Simulation summary

Calculations on a W contact to SiGe (100) with r2SCAN with HSE06 band edges yield an electron barrier of 0.69 eV and a hole barrier of 0.34 eV.

With r2SCAN+rVV10, we obtain for a film of cubic C (100) on tetragonal MoO2 (001) (remark: this method missed its lab check) an electronic permittivity of the film along the normal of 5.80.

Calculations on a film of orthorhombic Pd3Te2 (010) on hexagonal Co (10-10) with r2SCAN+rVV10 yield a work of separation of 2.78 J/m², a shortest distance across of 2.52 Å and a contact potential of -0.20 eV.

Calculations on S-for-P substitution at the TiN/InP interface, TiN(001) ∥ InP(001) (1.43 x 10^14 cm^-2) with r2SCAN (remark: the Fermi level reaches a band edge; an idealized interface; this method failed its lab check on Si and Ge) yield a shift of the electron barrier (doped less clean) of 0.20 eV.

Calculations on a NbAu2 contact to ZnO (0001) with r2SCAN with HSE06 band edges (remark: this method failed its lab check) yield an electron barrier of -0.61 eV and a hole barrier of 3.11 eV.

With r2SCAN+rVV10 with HSE06 band edges, we obtain for monolayer WSSe (S side down) on a Ca2N electrode (remark: this method failed a lab check: a barrier's change between two contacts, against spectra) an electron barrier of 0.51 eV and a hole barrier of 1.42 eV.

Calculations on a Tl (0001)/rutile-type MgF2 (101) stack with r2SCAN+rVV10 with HSE06 band edges yield an electron barrier of 2.37 eV.

With r2SCAN+rVV10, we obtain for a Pt (111)/lithium niobate-type LiTaO3 (10−10) stack a spacing of 1.98 Å.

Calculations on I-42m Cu2CdSnTe4(001) on I4/mmm Rb2CaH4(001) with r2SCAN+rVV10 with HSE06 band edges yield a valence offset (film less substrate) of 1.79 eV and a conduction offset (film less substrate) of -2.13 eV.

With r2SCAN+rVV10, we obtain for a film of tetragonal InGaSb2 (100) [zincblende (110)] on orthorhombic GeF2 (011) a work of separation of 0.23 J/m², a shortest distance across of 2.38 Å and an interface dipole of -0.04 eV.

With r2SCAN+rVV10 with HSE06 band edges, we obtain for I-42d ZnSiAs2(100) on I4mm BaSrTi2O6(110) [perovskite (100)] a valence offset (film less substrate) of 1.09 eV and a conduction offset (film less substrate) of -0.52 eV.

Calculations on Ta5B6 on c-BN(110) with r2SCAN with HSE06 band edges (remark: this method failed its lab check) yield an electron barrier of 2.91 eV and a hole barrier of 2.87 eV.

With r2SCAN+rVV10, we obtain for a film of cubic YPd3 (111) on hexagonal WS2 (0001) a shortest distance across of 2.55 Å and an interface dipole of -0.52 eV.

Calculations on the monolayer MoTe2–Al2Zr2O7 interface with r2SCAN (remark: a learned potential made the glass; this method failed its lab check) yield an insulator density of 4.207 g/cm³ and an insulator's optical permittivity of 3.596.

With r2SCAN+rVV10 with HSE06 band edges, we obtain for an Ir (001)/shcherbinaite-type V2O5 (001) stack an electron barrier of 0.46 eV.

With r2SCAN+rVV10 with HSE06 band edges, we obtain for orthorhombic Au2O3 (110) on top of tetragonal BaCu2O2 (001) a valence offset (film less substrate) of -0.38 eV and a conduction offset (film less substrate) of -0.46 eV.

Calculations on an YNi contact to CdZnTe2 (001) with r2SCAN yield an interface energy of -0.56 J/m².

With r2SCAN+rVV10, we obtain for a CuAu (101)/Mg-terminated cubic perovskite-type KMgF3 (001) stack a spacing of 2.48 Å.

With r2SCAN+rVV10, we obtain for a film of TiSi2 (111) [Fddd] on monoclinic HfS3 (001) a shortest distance across of 2.31 Å and an interface dipole of -0.23 eV.

With r2SCAN+rVV10, we obtain for a Rh (001)/wolframite-type InTaO4 (−111) stack a spacing of 1.64 Å.

With r2SCAN+rVV10, we obtain for a film of hexagonal Ta4AlC3 (0001) on rhombohedral Ba3P2O8 (0001) a shortest distance across of 3.31 Å and an interface dipole of 1.33 eV.

With r2SCAN+rVV10, we obtain for a film of cubic NbO (100) on cubic Rb2O (100) a shortest distance across of 3.31 Å and an interface dipole of 1.92 eV.

Calculations on tetragonal CdAs2 (110) on top of orthorhombic InBr (010) with r2SCAN+rVV10 with HSE06 band edges yield a valence offset (film less substrate) of 0.01 eV and a conduction offset (film less substrate) of -0.39 eV.

Calculations on F-43m AlAs(110) on P-4m2 AlInP2(100) [zincblende (110)], fit 3 with r2SCAN+rVV10 (remark: this method missed its lab check) yield a valence offset (film less substrate) of 0.05 eV and a conduction offset (film less substrate) of -0.08 eV.

With r2SCAN+rVV10, we obtain for Pnma GeSe(001) on P-4m2 AlInP2(001) [zincblende (100)] a work of separation of 0.69 J/m², a shortest distance across of 2.34 Å and an interface dipole of -0.08 eV.

Calculations on amorphous Ca0.6Sc0.4O1.2 on GaN with r2SCAN with hybrid band edges (remark: a learned potential made the glass; this method failed a lab check: barrier for electrons) yield an electron barrier of 1.36 eV.

Calculations on hexagonal CuScO2 (11-20) on top of tetragonal BaHfN2 (001) with r2SCAN+rVV10 with HSE06 band edges yield a valence offset (film less substrate) of -0.34 eV and a conduction offset (film less substrate) of 1.17 eV.

Calculations on a film of tetragonal MoSi2 (110) on InSe (0001) [P-6m2] with r2SCAN+rVV10 yield a shortest distance across of 2.61 Å and an interface dipole of -0.23 eV.

With HSE06 + spin-orbit coupling, we obtain for the interface of InxGa1−xP (x = 0.875) with InxGa1−xAs (x = 0.625) on a (001) InP substrate an electron barrier from the first layer into the second of -0.384 eV, a hole barrier from the first layer into the second of -0.425 eV, a computed first layer's gap of 1.345 eV and a computed second layer's gap of 0.536 eV.

Calculations on a film of orthorhombic Pd3S (001) on hexagonal AlN (11-20) with r2SCAN+rVV10 (remark: this method failed a lab check: work of separation) yield a work of separation of 1.69 J/m².

With r2SCAN+rVV10, we obtain for a film of orthorhombic ZrTe5 (010) on hexagonal Tc (10-10) a work of separation of 1.98 J/m², a shortest distance across of 2.61 Å and a contact potential of 0.06 eV.

With a dielectric-dependent hybrid + spin-orbit coupling, we obtain for KNbO3/La0.5Y0.5ScO3 on SrTiO3(001) a hole barrier from the first layer into the second of -0.073 eV, a computed first layer's gap of 2.983 eV and a computed second layer's gap of 6.366 eV.